We ran DFT-r2SCAN on triclinic Cu2MgO4 (#2) (element: Li) and found that its avg. E_bind of interstitial Li is 3.72 eV per atom, its V_avg for Li intercalation is 3.72 V, its ΔV/V0 on Li insertion is -2.2 %, its energy of the Li-filled structure relative to competing phases is 18 meV/atom and its average Li insertion potential is 3.72 V.

When VO(AsO4) (P4/n) (element: Li) is calculated with DFT-r2SCAN, the avg. E_bind of interstitial Li is 3.36 eV per atom, the V_avg for Li intercalation is 3.36 V, the ΔV/V0 on Li insertion is 9.9 %, the number of Li atoms inserted per formula unit is 1 and the energy of the Li-filled structure relative to competing phases is 30 meV/atom.

When scheelite ErCrO4 (element: Li) is calculated with r2SCAN+U (remark: 4f levels left out), the avg. E_bind of interstitial Li is 2.69 eV per atom, the V_avg for Li intercalation is 2.69 V, the ΔV/V0 on Li insertion is 21.2 %, the number of Li atoms inserted per formula unit is 2 and the energy of the Li-filled structure relative to competing phases is 82 meV/atom.

We ran DFT-r2SCAN on monoclinic CrO(AsO4) (#9) (element: Li) and found that its avg. E_bind of interstitial Li is 3.24 eV per atom, its V_avg for Li intercalation is 3.24 V, its ΔV/V0 on Li insertion is 4.9 %, its number of Li atoms inserted per formula unit is 1 and its energy of the Li-filled structure relative to competing phases is 147 meV/atom.

We ran r2SCAN+rVV10 on monoclinic V2O5 (#12) (element: Li) and found that its avg. E_bind of interstitial Li is 3.82 eV per atom, its V_avg for Li intercalation is 3.82 V, its ΔV/V0 on Li insertion is -1.3 %, its number of Li atoms inserted per formula unit is 0.5 and its energy of the Li-filled structure relative to competing phases is 25 meV/atom.

When monoclinic LiTi2V2O6 (#12) (element: Li) is calculated with DFT-r2SCAN, the avg. E_bind of interstitial Li is 1.01 eV per atom, the V_avg for Li intercalation is 1.01 V, the ΔV/V0 on Li insertion is 2.9 %, the energy of the Li-filled structure relative to competing phases is 26 meV/atom and the max. Li insertion strain (fully filled) is 1.1 %.

When CuMnTeO6 (Pnn2) (element: Li) is calculated with r2SCAN+U, the avg. E_bind of interstitial Li is 3.58 eV per atom, the V_avg for Li intercalation is 3.58 V, the ΔV/V0 on Li insertion is 8.3 %, the number of Li atoms inserted per formula unit is 1 and the energy of the Li-filled structure relative to competing phases is 35 meV/atom.

When monoclinic Li4Ti3O8 (#5) (element: Li) is calculated with r2SCAN+U, the avg. E_bind of interstitial Li is 1.75 eV per atom, the V_avg for Li intercalation is 1.75 V, the ΔV/V0 on Li insertion is -0.5 % and the energy of the Li-filled structure relative to competing phases is 2 meV/atom.

When tetragonal Bi2CoFeO6 (#99) (element: Li) is calculated with r2SCAN+U, the avg. E_bind of interstitial Li is 2.12 eV per atom, the V_avg for Li intercalation is 2.12 V, the ΔV/V0 on Li insertion is 20.6 %, the number of Li atoms inserted per formula unit is 1 and the energy of the Li-filled structure relative to competing phases is 96 meV/atom.

We ran DFT-r2SCAN on cubic NbO (#221) (element: Li) and found that its avg. E_bind of interstitial Li is 0.17 eV per atom, its V_avg for Li intercalation is 0.17 V, its ΔV/V0 on Li insertion is 5.1 %, its energy of the Li-filled structure relative to competing phases is 199 meV/atom and its max. Li insertion strain (fully filled) is 1.7 %.

We ran DFT-r2SCAN on tetragonal Y4Ga3 (#123) (element: Li) and found that its avg. E_bind of interstitial Li is 0.33 eV per atom, its V_avg for Li intercalation is 0.33 V, its ΔV/V0 on Li insertion is 3.6 %, its energy of the Li-filled structure relative to competing phases is 61 meV/atom and its magnitude of ΔV per incorporated Li atom is 6.5 Å³.

When monoclinic Cr2O5 (#15) (element: Li) is calculated with r2SCAN+U, the avg. E_bind of interstitial Li is 3.91 eV per atom, the V_avg for Li intercalation is 3.91 V, the ΔV/V0 on Li insertion is 1.5 %, the number of Li atoms inserted per formula unit is 0.5 and the energy of the Li-filled structure relative to competing phases is 81 meV/atom.

When triclinic Cr3O8 (#2) (element: Li) is calculated with r2SCAN+U, the avg. E_bind of interstitial Li is 4.99 eV per atom, the V_avg for Li intercalation is 4.99 V, the ΔV/V0 on Li insertion is -6.9 %, the energy of the Li-filled structure relative to competing phases is -14 meV/atom and the average Li insertion potential is 4.99 V.